DFT results

According to r2SCAN with HSE06 band edges, substitutional Be on the B site in Sr3SbBO3 (#194) (remark: further charges may be stable) has a charge-state transition level (0/-) referenced to the VBM of 0.64 eV and a charge-state transition level (0/-) under the CBM of 2.29 eV.